Simulation summary

Compound	Space group	Theory	Imaginary part of the dielectric constant due to interband transitions at 3 eV	Imaginary part of the dielectric constant due to interband transitions at 5 eV
Ba2SnBiAs	P2_1/m, No. 11	r2SCAN+rVV10	13	7.0